Computed values

We ran PBE on Mo$_{4}$AlCrN$_{6}$ (No. 146) (remark: doubtful: it includes the strain energy of another functional's geometry) and found that its Mo$_{2}$CrN$_{3}$–Mo$_{2}$AlN$_{3}$ mixing energy (R32 endmembers as reference) is -7.038 meV/atom.